First-principles data

According to scalar-relativistic CCSD(T), a neutral Co atom interacting with a neutral Ag atom in vacuum (lowest-energy state found, classical scattering from the repulsive branch, as a function of c.m. collision energy) (remark: not checked against measurements; less sure, as one determinant describes the pair poorly) has a cross section for momentum transfer at an energy of 100 eV of 4.13 Å², a cross section for momentum transfer at an energy of 300 eV of 2.56 Å², a cross section for momentum transfer at an energy of 1000 eV of 1.40 Å² and a cross section for momentum transfer at an energy of 3000 eV of 0.766 Å².
According to transition-state theory on ωB97M(2)//PBE0-D3(BJ), the gas-phase reaction Pb(NEt2)2 → PbH(NEt2) + EtN=CHMe (remark: not checked against measurements) has a decadic logarithm of k∞ in s⁻¹ at a temperature of 200 °C of 0.1, a decadic logarithm of k∞ in s⁻¹ at a temperature of 300 °C of 2.4 and a decadic logarithm of k∞ in s⁻¹ at a temperature of 400 °C of 4.1.
At the HSE06 level, P21/c HfO2 with 6.25% of the cations replaced by Al, charge-balanced by O vacancies at 1.56% site concentration (fully relaxed, single Hf30Al2O63 SQS) (remark: not checked against measurements) shows a ⟨ε_∞⟩ of 4.18.
According to transition-state theory on rev-vdW-DF2//r²SCAN+rVV10, the reaction O-H* + Hf(NMe2)4 → O-Hf(NMe2)3* + HNMe2 (Hf(NMe2)4 = tetrakis(dimethylamido)hafnium) at a full inhibitor layer of methanesulfonic acid (bound by MeSO3H + OH* → CH3SO3* + H2O; 3.4 per nm²), less one molecule per cell, on amorphous SiO2 with 4.1 OH per nm² (1.45 nm² cell, gas at 10 Pa) (remark: not checked against measurements; an unconfirmed saddle; one patch of a glass that a learned potential made; the slab has a lower form; with estimated vibrations) has a log10 of the net turnover frequency in s⁻¹ at 150 °C, neglecting competing reactions of -0.5, a log10 of the net turnover frequency in s⁻¹ at 250 °C, neglecting competing reactions of -1.5 and a log10 of the net turnover frequency in s⁻¹ at 350 °C, neglecting competing reactions of -2.1.
At the ωB97M-V//ωB97X-D3(BJ) level, gaseous Ru(OMe)3 (name: trimethoxoruthenium) (remark: a ground state's spin is unsure) shows a Ru 4d contribution to the orbital occupied by the extra electron at the optimized anion geometry of 76 %, a Ru 5s contribution to the orbital occupied by the extra electron at the optimized anion geometry of 15 %, an O 2p contribution to the orbital occupied by the extra electron at the optimized anion geometry of 6 % and a r_rms of the extra electron's orbital in the relaxed anion of 1.4 Å.
At the LAK on r²SCAN geometries level, an H atom (neighbours In at 1.78 Å (which has 4 O), Zn at 1.89 Å (3 O); nearest O at 2.44 and 2.50 Å) at an O vacancy holding one H (charge 0; as H on metal; the missing O was bonded to 2 In, 1 Ga and 1 Zn; nearest metals In at 1.9 Å, Zn at 2.0 Å, Ga at 2.6 Å, In at 2.6 Å and Zn at 3.0 Å) in amorphous In-Ga-Zn oxide (In:Ga:Zn = 1:3:6) (remark: a learned potential made the glass; this form is never the stable one in HSE06) shows a site-projected s spin magnetisation (PAW sphere) of 0.004 electrons.
According to r²SCAN on r²SCAN+rVV10 geometries, the reaction Si-O + NH3 → Si-NH2 + H-O of one molecule with one Si-O bond in fluorosilicate glass (SiOF) with 7 atomic percent fluorine (model composition Si36F8O68) (attack at the Si of one SiO4 unit, 1.62 Å bond taken as typical, leaving O shared by 2 Si with a bridging angle of 142°) (remark: not checked against measurements; the glass is a bond-switching model; other bonds change too) has an energy of the pre-reaction complex relative to the gas-phase molecule and the bare glass of -0.08 eV.
At the r²SCAN-D4//PBE0-D3(BJ) level, the gas-phase reaction Cr(iPr-amd)3 → Cr(iPr-amd)2 + iPr-amd (iPr-amd: N,N'-diisopropylacetamidinato) (remark: not checked against measurements) shows a bond dissociation enthalpy at 298 K of 309.1 kJ mol⁻¹.
According to PBEsol on HSE06 geometries, Tc incorporated on the Ga sublattice in indium gallium zinc oxide (InGaZnO4) [P2/m, monoclinic] (Ga and Zn ordered in rows, charge +3, spin 1/2, about Cs symmetry, nucleus: In with 6 O at 2.11 to 2.37 Å, 3.7 Å from the atom with the most spin, mean of 2 alike) (remark: the sign means little, as η is near 1) has a ¹¹⁵In nuclear quadrupole coupling constant of 178 MHz.
According to r²SCAN+rVV10, a top Zr atom (originally bonded to 6 F) carrying 2 CO on β-ZrF4(100) surface (in-plane supercell area: 1.54 nm2) has a Bader charge of the Zr atom of 2.87 e, a total net charge on the ligands (Bader) of 0.11 e, an outward relaxation of the Zr atom of 0.06 Å, a shortest surface bond of the Zr atom of 2.06 Å and a number of remaining Zr–surface bonds of 5.
According to HSE06 on r²SCAN geometries, an O atom (bonded to 2 In, 1 Ga and 1 Zn; 3.69 Å from the defect) at interstitial H (charge -1; as a hydroxyl; nearest metals Zn at 2.6 Å, Ga at 2.6 Å, Ga at 2.7 Å, In at 3.3 Å and In at 3.3 Å) in amorphous In-Ga-Zn oxide (In:Ga:Zn = 1:3:2) (remark: such values missed their lab check; a learned potential made the glass; metals trap two of the electrons, and in HSE06 such forms are almost never as stable as charge +1) has a nuclear quadrupole coupling constant C_Q of ¹⁷O of 3.46 MHz.
According to ωB97M-V//ωB97X-D3(BJ), gaseous NbO2Cl (name: chlorodioxoniobium) has an oxygen 2p content of the orbital vacated by vertical electron removal of 98 % and an rms radius of the orbital vacated by ionization without geometry relaxation of 1.6 Å.